{"formula": "sapphire (Al2O3)", "case": "pair made of Si on the Al site and C on the Al site, charge -1, C1 symmetry, atom: the defect's C, with 2 O and 1 Si as neighbours", "xc": "r2SCAN meta-GGA", "highest local vibrational mode (LVM) frequency with only this atom allowed to move [cm⁻¹]": 1018, "single-atom vibrational frequency along the axis of intermediate stiffness with all other atoms frozen [cm⁻¹]": 762, "Einstein-oscillator wavenumber ν̃_E for one atom vibrating along its axis of smallest force constant in an otherwise rigid lattice [cm⁻¹]": 636}
{"formula": "2H-MoS2", "case": "pair made of Nb on the Mo site and N on the S site, 2H polytype, at the measured lattice, charge -1, Cs symmetry, atom: the defect's N, with 2 Mo and 1 Nb as neighbours", "xc": "r2SCAN meta-GGA", "highest local vibrational mode (LVM) frequency with only this atom allowed to move [cm⁻¹]": 569, "single-atom vibrational frequency along the axis of intermediate stiffness with all other atoms frozen [cm⁻¹]": 557, "Einstein-oscillator wavenumber ν̃_E for one atom vibrating along its axis of smallest force constant in an otherwise rigid lattice [cm⁻¹]": 521}
{"formula": "monoclinic ZrO2", "sg": "#14", "case": "pair made of an O interstitial and an O interstitial, charge -2, C1 symmetry, atom: the other of the defect's two O, with 1 O and 3 Zr as neighbours", "xc": "r2SCAN meta-GGA", "highest local vibrational mode (LVM) frequency with only this atom allowed to move [cm⁻¹]": 728, "single-atom vibrational frequency along the axis of intermediate stiffness with all other atoms frozen [cm⁻¹]": 557, "Einstein-oscillator wavenumber ν̃_E for one atom vibrating along its axis of smallest force constant in an otherwise rigid lattice [cm⁻¹]": 458}
{"formula": "3C-SiC", "case": "pair made of P on the Si site and Al on the Si site, 3C polytype, charge 0, Cs symmetry, atom: the defect's P, with 4 C as neighbours", "xc": "RPBE at r²SCAN's lattice", "highest local vibrational mode (LVM) frequency with only this atom allowed to move [cm⁻¹]": 531}
{"formula": "cubic Sc2O3", "sg": "#206", "case": "pair made of N on the O site and Mg on the Sc site, charge 0, C1 symmetry, atom: the defect's Mg, with 5 O as neighbours", "xc": "r2SCAN meta-GGA", "highest local vibrational mode (LVM) frequency with only this atom allowed to move [cm⁻¹]": 374, "single-atom vibrational frequency along the axis of intermediate stiffness with all other atoms frozen [cm⁻¹]": 338, "Einstein-oscillator wavenumber ν̃_E for one atom vibrating along its axis of smallest force constant in an otherwise rigid lattice [cm⁻¹]": 301}
{"formula": "B4 ZnO", "case": "pair made of Na on the Zn site and Cu on the Zn site, charge -1, Cs symmetry, atom: the defect's Na, with 4 O as neighbours", "xc": "PBEsol at r²SCAN's lattice", "highest local vibrational mode (LVM) frequency with only this atom allowed to move [cm⁻¹]": 269}
{"formula": "BN", "sg": "#216", "case": "antisite N on the B sublattice, charge +1, C3v symmetry, atom: the defect's N, with 3 N as neighbours", "xc": "r2SCAN meta-GGA", "highest local vibrational mode (LVM) frequency with only this atom allowed to move [cm⁻¹]": 838, "single-atom vibrational frequency along the axis of intermediate stiffness with all other atoms frozen [cm⁻¹]": 825, "Einstein-oscillator wavenumber ν̃_E for one atom vibrating along its axis of smallest force constant in an otherwise rigid lattice [cm⁻¹]": 743}
{"formula": "beta-Ga2O3", "case": "pair made of a Ga monovacancy and Si on the Ga site, charge -2, at a 4-fold site of Ga, Ci but nearly C2h symmetry, atom: the defect's Si, with 6 O as neighbours", "xc": "HSE06 at r²SCAN's lattice", "highest local vibrational mode (LVM) frequency with only this atom allowed to move [cm⁻¹]": 631}
{"formula": "diamond-cubic Ge", "sg": "Fd-3m", "case": "S on Ge's site next to interstitial O, at the measured lattice, charge +2, Cs symmetry, atom: the defect's O, with 2 Ge as neighbours", "xc": "r2SCAN meta-GGA", "highest local vibrational mode (LVM) frequency with only this atom allowed to move [cm⁻¹]": 800, "single-atom vibrational frequency along the axis of intermediate stiffness with all other atoms frozen [cm⁻¹]": 368, "Einstein-oscillator wavenumber ν̃_E for one atom vibrating along its axis of smallest force constant in an otherwise rigid lattice [cm⁻¹]": 115}
{"formula": "wurtzite GaN", "sg": "P63mc", "case": "F on N's site next to P on N's site, charge +2, Cs symmetry, atom: the defect's P, with 4 Ga as neighbours", "xc": "r2SCAN meta-GGA", "highest local vibrational mode (LVM) frequency with only this atom allowed to move [cm⁻¹]": 472, "single-atom vibrational frequency along the axis of intermediate stiffness with all other atoms frozen [cm⁻¹]": 413, "Einstein-oscillator wavenumber ν̃_E for one atom vibrating along its axis of smallest force constant in an otherwise rigid lattice [cm⁻¹]": 410}
{"formula": "wurtzite AlN", "sg": "#186", "case": "pair made of Y on the Al site and O on the N site, charge -1, C1 but nearly Cs symmetry, atom: the defect's O, with 3 Al and 1 Y as neighbours", "xc": "r2SCAN meta-GGA", "highest local vibrational mode (LVM) frequency with only this atom allowed to move [cm⁻¹]": 752, "single-atom vibrational frequency along the axis of intermediate stiffness with all other atoms frozen [cm⁻¹]": 553, "Einstein-oscillator wavenumber ν̃_E for one atom vibrating along its axis of smallest force constant in an otherwise rigid lattice [cm⁻¹]": 474}
{"formula": "HfZrO4", "sg": "Pc", "case": "Al on Hf's site, polar orthorhombic phase, Hf and Zr in alternate (001) planes, charge -1, C1 symmetry, atom: the defect's Al, with 6 O as neighbours", "xc": "HSE06 at r²SCAN's lattice", "Einstein wavenumber ν̃_E in the stiffest direction with the remaining atoms held fixed (supercell of 96 sites, one k-point) [cm⁻¹]": 376}
{"formula": "Si2N2O", "sg": "Cmc21", "case": "N on O's site, charge 0, Cs symmetry, atom: the defect's N, with 2 Si as neighbours", "xc": "HSE06 at r²SCAN's lattice", "highest local vibrational mode (LVM) frequency with only this atom allowed to move [cm⁻¹]": 1007}
{"formula": "cubic Y2O3", "sg": "#206", "case": "pair made of H in an interstitial position and N on the O site, charge 0, C1 symmetry, atom: the defect's N, with 1 H and 4 Y as neighbours", "xc": "r2SCAN meta-GGA", "highest local vibrational mode (LVM) frequency with only this atom allowed to move [cm⁻¹]": 922, "single-atom vibrational frequency along the axis of intermediate stiffness with all other atoms frozen [cm⁻¹]": 532, "Einstein-oscillator wavenumber ν̃_E for one atom vibrating along its axis of smallest force constant in an otherwise rigid lattice [cm⁻¹]": 413}
{"formula": "quartz (SiO2)", "sg": "#154", "case": "pair made of F in an interstitial position and Al on the Si site, charge -1, C1 symmetry, atom: the defect's F, with 1 Si and 1 O as neighbours", "xc": "r2SCAN meta-GGA", "highest local vibrational mode (LVM) frequency with only this atom allowed to move [cm⁻¹]": 497, "single-atom vibrational frequency along the axis of intermediate stiffness with all other atoms frozen [cm⁻¹]": 333, "Einstein-oscillator wavenumber ν̃_E for one atom vibrating along its axis of smallest force constant in an otherwise rigid lattice [cm⁻¹]": 226}
{"formula": "HfO2", "sg": "Pca21", "case": "Si on Hf's site next to interstitial O, charge +2, at a 3-fold site of O, C1 symmetry, atom: the defect's O with the shorter distance to its nearest O, with 1 O, 1 Si and 1 Hf as neighbours", "xc": "r2SCAN meta-GGA", "highest local vibrational mode (LVM) frequency with only this atom allowed to move [cm⁻¹]": 758, "single-atom vibrational frequency along the axis of intermediate stiffness with all other atoms frozen [cm⁻¹]": 563, "Einstein-oscillator wavenumber ν̃_E for one atom vibrating along its axis of smallest force constant in an otherwise rigid lattice [cm⁻¹]": 309}
{"formula": "hexagonal La2O3", "sg": "#164", "case": "pair made of Ge on the La site and Al on the La site, charge -1, C1 but nearly Cs symmetry, atom: the defect's Al, with 4 O as neighbours", "xc": "r2SCAN meta-GGA", "highest local vibrational mode (LVM) frequency with only this atom allowed to move [cm⁻¹]": 539, "single-atom vibrational frequency along the axis of intermediate stiffness with all other atoms frozen [cm⁻¹]": 492, "Einstein-oscillator wavenumber ν̃_E for one atom vibrating along its axis of smallest force constant in an otherwise rigid lattice [cm⁻¹]": 431}
{"formula": "alpha-SnO", "sg": "P4/nmm", "case": "N on O's site next to interstitial H, charge 0, C1 but nearly Cs symmetry, atom: the defect's N, with 1 H and 3 Sn as neighbours", "xc": "r2SCAN meta-GGA", "highest local vibrational mode (LVM) frequency with only this atom allowed to move [cm⁻¹]": 915, "single-atom vibrational frequency along the axis of intermediate stiffness with all other atoms frozen [cm⁻¹]": 515, "Einstein-oscillator wavenumber ν̃_E for one atom vibrating along its axis of smallest force constant in an otherwise rigid lattice [cm⁻¹]": 493}
{"formula": "HfSiO4", "sg": "#141", "case": "pair made of an O monovacancy and antisite Si on the Hf sublattice, charge -1, C1 symmetry, atom: the defect's Si, with 3 O as neighbours", "xc": "PBEsol at r²SCAN's lattice", "highest local vibrational mode (LVM) frequency with only this atom allowed to move [cm⁻¹]": 369}
{"formula": "cubic InP", "sg": "#216", "case": "pair made of O on the P site and Mg on the In site, charge 0, C3v symmetry, atom: the defect's Mg, with 1 O and 3 P as neighbours", "xc": "r2SCAN meta-GGA", "highest local vibrational mode (LVM) frequency with only this atom allowed to move [cm⁻¹]": 260, "single-atom vibrational frequency along the axis of intermediate stiffness with all other atoms frozen [cm⁻¹]": 247, "Einstein-oscillator wavenumber ν̃_E for one atom vibrating along its axis of smallest force constant in an otherwise rigid lattice [cm⁻¹]": 246}
{"formula": "CuAu-type InGaAs2", "case": "pair made of S on the As site and Be on the Ga site, In and Ga in alternate (001) planes (the real alloy is mostly random), charge 0, Cs symmetry, atom: the defect's S, with 1 Be, 1 Ga and 2 In as neighbours", "xc": "r2SCAN meta-GGA", "highest local vibrational mode (LVM) frequency with only this atom allowed to move [cm⁻¹]": 242, "single-atom vibrational frequency along the axis of intermediate stiffness with all other atoms frozen [cm⁻¹]": 226, "Einstein-oscillator wavenumber ν̃_E for one atom vibrating along its axis of smallest force constant in an otherwise rigid lattice [cm⁻¹]": 195}
{"formula": "C", "sg": "#227", "case": "pair made of O on a lattice site and Ge on a lattice site, charge -1, C1 symmetry, atom: the defect's O, with 1 C and 1 Ge as neighbours", "xc": "r2SCAN meta-GGA", "highest local vibrational mode (LVM) frequency with only this atom allowed to move [cm⁻¹]": 1109, "single-atom vibrational frequency along the axis of intermediate stiffness with all other atoms frozen [cm⁻¹]": 707, "Einstein-oscillator wavenumber ν̃_E for one atom vibrating along its axis of smallest force constant in an otherwise rigid lattice [cm⁻¹]": 433}
{"formula": "zinc-blende CdTe", "case": "pair made of H in an interstitial position and H in an interstitial position, charge 0, D2d symmetry, atom: one of the defect's two H, with 1 H as neighbours", "xc": "r2SCAN meta-GGA", "highest local vibrational mode (LVM) frequency with only this atom allowed to move [cm⁻¹]": 3019, "single-atom vibrational frequency along the axis of intermediate stiffness with all other atoms frozen [cm⁻¹]": 436, "Einstein-oscillator wavenumber ν̃_E for one atom vibrating along its axis of smallest force constant in an otherwise rigid lattice [cm⁻¹]": 269}
{"formula": "cuprite (Cu2O)", "case": "H in an interstitial position, charge +1, Cs symmetry, atom: the defect's H, with 1 O as neighbours", "xc": "r2SCAN meta-GGA", "remark": "the structure may be metastable in r2SCAN", "highest local vibrational mode (LVM) frequency with only this atom allowed to move [cm⁻¹]": 3326, "single-atom vibrational frequency along the axis of intermediate stiffness with all other atoms frozen [cm⁻¹]": 860, "Einstein-oscillator wavenumber ν̃_E for one atom vibrating along its axis of smallest force constant in an otherwise rigid lattice [cm⁻¹]": 830}